1. Ca2Au4Zn3Ga (P-4m2): r2SCAN (remark: doubtful) average DOS within approximately ±0.2 eV of the Fermi level 0.403 states/eV per atom
2. orthorhombic ZrYNO2 (I212121, No. 24): r2SCAN volume per atom 13.3 Å^3/atom
3. monoclinic Ti3B2O (C2/c, No. 15): r2SCAN ΔEf -1.37 eV atom⁻¹
4. trigonal ordered Cd0.125Hg0.375Zn0.5Se (P3m1, No. 156): CAM-B3LYP+SOC calculated lowest direct band-gap energy E_dir 2.872 eV
5. cubic Zn6W (Fm-3m, No. 225): HSEsol average DOS within approximately ±0.2 eV of the Fermi level 0.301 states/eV per atom
6. hexagonal FeN3O3Br (P63mc, No. 186), under 2 GPa: vdW-DF-C09 (remark: doubtful) average electron effective mass 5.16 m_0
7. Heusler InNi2U, +3.6% isotropic strain within the (001) plane: r2SCAN average DOS within approximately ±0.2 eV of the Fermi level 1.471 states/eV per atom, average Fermi velocity 1.770 10⁵ m/s, strain energy 31.89 meV atom⁻¹, average of the two in-plane principal stresses (tension taken as positive) 8.321 GPa
8. hexagonal InPtTi (P-62m, No. 189): PBEsol average DOS within approximately ±0.2 eV of the Fermi level 0.614 states/eV per atom, spin polarization P close to the Fermi level 5.77 %, largest atomic spin magnetic moment 0.231 Bohr magnetons
9. trigonal Sn3Hf2S4Se6 (P3m1, No. 156), +0.75% isotropic strain within the (0001) plane: r2SCAN+D3(BJ) calculated lowest direct band-gap energy E_dir 1.404 eV
10. orthorhombic Bi2Te3 (bismuth telluride) (Fdd2, No. 43), -1% isotropic strain within the (100) plane: PBEsol strain energy 0.797 meV atom⁻¹, average of the two in-plane principal stresses (tension taken as positive) -0.372 GPa
11. hexagonal Co3VB2 (P6/mmm, No. 191): PET-OMat-S (machine-learned potential) incompressibility 234 GPa
12. monoclinic HgPbSrO2Cl2 (Cm, No. 8): MACE-MPA-0 (machine-learned potential) VRH shear modulus G 13.80 GPa, VRH-averaged elastic modulus E 36.64 GPa, Voigt-Reuss-Hill Poisson ratio ν_VRH 0.328, polycrystalline longitudinal sound velocity 2.962 km/s, transverse elastic wave velocity in the polycrystal 1.499 km/s, Debye temperature from elastic constants 175.6 K
13. tetragonal Ni2PdLu3 (P4/mmm, No. 123), -1% isotropic strain within the (100) plane: PBEsol volume per atom 17.7 Å^3/atom
14. tetragonal Ag12Mn3Sc (P4/mmm, No. 123): PBEsol (remark: not the ground state) average DOS within approximately ±0.4 eV of the Fermi level 0.683 states/eV per atom, spin polarization P close to the Fermi level -50.70 %, largest atomic spin magnetic moment 4.064 Bohr magnetons
15. monoclinic C5FeO5 (C2/c, No. 15), +1.2% isotropic strain within the (100) plane: r2SCAN+rVV10 average electron effective mass 3.84 m_0
16. In2GaP2As (Immm), at 20 GPa: r2SCAN unit-cell edge length a 3.576 Å, cell parameter along the b axis 5.147 Å, lattice constant c 11.13 Å, density ρ 7.072 g/cm³, mean nearest-neighbour (NN) spacing 2.522 Å, minimum distance from In to its nearest neighbors 2.590 Å
17. hexagonal MoTaSi (P-62m, No. 189): OFR2 ΔEf -0.52 eV atom⁻¹
18. tetragonal Al2Mo (I4/mmm, No. 139), constrained to the CoAl2 lattice: HSE06 calculated energy band gap 0.00 eV [observed: unstrained Al2Mo (phase not stated): band gap 0 eV (metallic, no gap)]
19. orthorhombic Pd3Rh (Pmmn, No. 59): PBEsol volume per atom 14.4 Å^3/atom
20. orthorhombic Ni4Ru5Nb3 (Pmmm, No. 47): PBEsol ΔEf -0.23 eV atom⁻¹
21. cubic W4TaTi (F-43m, No. 216): SOGGA average DOS within approximately ±0.2 eV of the Fermi level 0.522 states/eV per atom
22. Mo4SeTe7 (P3m1), -3.6% biaxial strain in the (0001) plane: GLLB-SC harmonic average of the effective mass of holes over crystal directions 0.814 m_0
23. rock-salt CoO (Fm-3m), -0.8% biaxial strain in the (110) plane: LDA (remark: not the ground state) average DOS within approximately ±0.2 eV of the Fermi level 1.997 states/eV per atom, average Fermi velocity 1.608 10⁵ m/s, spin polarization P close to the Fermi level -66.79 %, largest atomic spin magnetic moment 2.130 Bohr magnetons [observed: unstrained CoO (NaCl type, Fm-3m): ordered moment 3.8 μB (for Co, extrapolated to 0 K)]
24. tetragonal Zr3Pb4O10 (I4/mmm, No. 139): mBJ calculated lowest direct band-gap energy E_dir 3.197 eV
25. tetragonal ordered Hf0.5Ti2.5Si2 (P4/m, No. 83): mBEEF average DOS within approximately ±0.2 eV of the Fermi level 0.761 states/eV per atom
26. monoclinic Au4CdMg3Ba3 (Cm, No. 8): LDA volume per atom 25.0 Å^3/atom
27. monoclinic Mg2Ba2Sb3 (C2/m, No. 12), +1% uniaxial deformation along [001], cell otherwise fixed: PBEsol calculated energy band gap 0.24 eV
28. rhombohedral Sn2MgPb2S5 (R-3m, No. 166): PET-OMAD-S (machine-learned potential) VRH shear modulus G 27.93 GPa, VRH-averaged elastic modulus E 72.37 GPa, elastic constant C11 88.33 GPa, elastic constant C12 35.57 GPa, elastic constant C13 48.95 GPa, elastic constant C33 89.16 GPa
29. 2H-tantalum disulfide, +0.5% isotropic strain within the (0001) plane: r2SCAN+D3(BJ) unit-cell edge length a 3.335 Å, lattice constant c 12.08 Å, density ρ 6.991 g/cm³, mean nearest-neighbour (NN) spacing 2.470 Å, minimum distance from S to its nearest neighbors 2.470 Å, distance from sulfur to the furthest atom in its first coordination sphere 2.470 Å [observed: unstrained TaS2 (2H (C27), P63/mmc): a = 3.316 Å; unstrained TaS2 (hexagonal, P63/mmc): density 6.86 g/cm³]
30. A15 trivanadium silicide, +1.5% uniaxial strain parallel to [111]: LDA average DOS within approximately ±0.2 eV of the Fermi level 1.505 states/eV per atom
31. rhombohedral ZnK2Rb2P2 (R-3m, No. 166), +3.6% uniaxial deformation along [1-100], cell otherwise fixed: HSE06 calculated energy band gap 1.37 eV
32. monoclinic Ni3S4 (trinickel tetrasulfide) (C2/m, No. 12): r2SCAN mean first-shell distance at the S site 2.320 Å